Crystal & Space group & Method & E$_{mix}$ (ref. TaAs and NbAs, both I41md) [meV per atom] \\
\hline
TaNbAs$_{2}$ & Pc & HSE06 & -2.224 \\